We ran rev-vdW-DF2//r2SCAN+rVV10 on the etch step (*O)2SiF2 + FNO(g) → (*O)SiF3 + *ONO (FNO breaking the Si-O back bond; once the site has reacted with 1 HF) on amorphous SiO2 with 4.1 F per nm² (at the Si that starts bonded to F at 1.56, F at 1.57, O at 1.60 and O at 1.60 Å, whose 1.60 Å bond breaks, 1.45 nm² cell) (remark: r2SCAN+rVV10 missed its lab check on barriers; a lower path may exist; one patch of a glass that a learned potential made; one site of one small amorphous model; the surface is metastable, as it has a lower form) and found that its forward barrier from the adsorbed state is 0.34 eV, its transition-state energy relative to the separated reactants is 0.01 eV, its reverse activation energy is 0.23 eV and its effective barrier (largest energy rise from an earlier to a later state along the pathway) is 0.34 eV.

We ran rev-vdW-DF2 on the elementary step NH3* + Cl* ⟶ NH2* + HCl* on Cl-precovered Ir(111) at 7.8 Cl per nm² (simulation cell of 1.03 nm² in the surface plane) (remark: this method missed its lab check on clean surfaces' barriers; the barrier may be too high, as the path starts above the reactants' lowest state; the layer rearranges into a higher form than its reference, and a lower one may exist; the search may have missed a lower arrangement of the layer; it binds differently on the clean surface) and found that its change in apparent activation energy relative to the clean surface, both measured from the gas phase is 0.51 eV.

We ran r²SCAN on an O atom (bonded to 3 Ga; 2.23 Å from the defect) at an O vacancy (charge +2; the missing O was bonded to 3 Ga; nearest metals Ga at 1.6 Å, Ga at 2.0 Å, Ga at 2.1 Å, Ga at 3.6 Å and Ga at 3.6 Å) in amorphous form of Ga2O3 (remark: not checked against measurements; a learned potential made the glass; includes a lasting rearrangement of the glass; without the cell's charged background, about 0.2 eV higher per unit of positive charge; with the core hole its sign may differ) and found that its initial-state oxygen 1s core-electron binding energy minus its mean value in the film without defects is 0.62 eV and its O 1s BE shift (initial state only, same atom, defective minus pristine) is 0.70 eV.

We ran one-shot HSE06 on r2SCAN+rVV10 orbitals and geometries on a free-standing (-111) film of 6 cation layers cut from monoclinic (P21/c) HfO2 (with 2 H2O taken up on each face, doped with 2 N for O and 1 O vacancy per 44 Å² cell, dopants in the second cation layer) (remark: not checked against measurements) and found that its energy to dissolve nitrogen, consuming NH3 and producing H2O is 3.023 eV per N.

We ran GGA-PBEsol on (Ca, Zr)-codoped w-GaN with Ca on 16.7% and Zr on 16.7% of cation sites ((0001) film, 0% biaxial strain, one Ga32Ca8Zr8N48 SQS, single-domain) (remark: the same calculation in r2SCAN+rVV10 missed its lab check) and found that its piezoelectric charge constant d33,f of a clamped film, perpendicular to the film plane is 7.24 pm/V.

When a Zn atom (bonded to 3 O and 1 H; to 4 O without the defect; 1.71 Å from the defect) at an O vacancy holding one H (charge +1; as H on metal; the missing O was bonded to 4 Zn; nearest metals Zn at 1.7 Å, Zn at 1.9 Å, Zn at 2.1 Å, Zn at 2.4 Å and Zn at 3.4 Å) in amorphous Ga-Zn-O with Ga:Zn = 1:2 is calculated with HSE06 on r2SCAN geometries (remark: such values missed their lab check; a learned potential made the glass), the ⁶⁷Zn NQCC (C_Q) is 18.9 MHz.

We ran rev-vdW-DF2 on the band of the N-H stretch of weakly hydrogen-bonded NH bonded to two Si (2 modes per cell) at the reacting site before the step N-H* + B2H6 → N-B2H5* + H2 on β-Si3N4(0001) surface terminated with 6.0 NH2 and 6.0 NH per nm² (lateral cell size 1.5 nm²) and found that its d_avg of the bonds involved in the stretching mode is 1.032 Å.

When an ordered monolayer of the phosphonic acid C12H27O3P (R-PO(OH)2 → RPO3H* + ½ H2, R = dodecyl) on bare Ru(0001) (3.97 molecules per nm², 1 per cell) is calculated with r2SCAN+rVV10 on rev-vdW-DF2 geometries (remark: this kind of calculation missed its lab check; such changes were mostly too negative), the coating-induced work function change is -2.57 eV.